Simulation summary

Calculations on the reaction HCOOH* + Br* → HCOO* + HBr* on Mo(110) precovered with 5.3 Br per nm² (1.12 nm² cell) with rev-vdW-DF2 (remark: the layer rearranges into a higher form than its reference, and a lower one may exist) yield an O–H distance in the transition state, breaking bond of 1.60 Å, a H-Br bond length in the transition state (forming bond) of 1.51 Å, an abs(ν_imag) at the TS, rigid slab of 28 cm⁻¹, a Bader charge on the adsorbate in the transition state (net) of -1.48 e and a ZPE difference between transition state and initial state of -0.15 eV. With RPBE//r2SCAN+rVV10, we obtain for a neutral Sb atom on Si's site in Cl-passivated Si(001)-(2×1) (2.36 nm² cell) (remark: r2SCAN+rVV10 missed its lab check) a sixth-layer segregation energy, referenced to the ninth layer, negative if favourable of 0.00 eV and a segregation energy from the ninth atomic layer to the top atomic layer, with that site's Cl gone to the gas as ½ Cl2 (negative if favourable) of 0.06 eV. Calculations on the reaction MoO2(acac)2 → C10H13MoO6* + H* (by C-H scission; MoO2(acac)2 = bis(acetylacetonato)dioxomolybdenum) at a full inhibitor layer of aniline (bound by aniline → C6H6N* + ½ H2; 2.0 per nm²) on bare W(110) (1.48 nm² cell, gas at 10 Pa) with transition-state theory on optB88-vdW//r2SCAN+rVV10 (remark: not checked against measurements; assumes that the H is carried off; with estimated vibrations) yield a log10 of the net rate per site in s⁻¹ at 150 °C, for this reaction in the absence of competing ones of -8.6, a log10 of the net rate per site in s⁻¹ at 250 °C, for this reaction in the absence of competing ones of -4.4 and a log10 of the net rate per site in s⁻¹ at 350 °C, for this reaction in the absence of competing ones of -1.6. With r2SCAN ΔSCF on r2SCAN+rVV10 geometries, we obtain for a surface O atom (bonded to H and Si, and to Hf of the adsorbate; level with the adsorbate-free surface's top heavy atom) beside the adsorbed product of the step O-HfCl3* + O → O-HfOCl2* + Cl (earlier: HfCl4 binds at O-H and loses Cl as HCl) on α-cristobalite SiO2(101) with 4.9 single silanols per nm² (coverage 0.61 per nm²) (remark: its lab check passed, but had no case like this; the product may have lower forms) an O 1s BE (vs. E_vac of the adsorbate-free surface, one-point calibration to experiment) of 539.93 eV, a binding energy offset of the oxygen 1s photoemission peak from the substrate's own peak of 1.96 eV, an initial-state contribution to the substrate-referenced oxygen 1s binding-energy shift of 1.87 eV and a final-state term of ΔE_B(O 1s) relative to the substrate peak of 0.09 eV.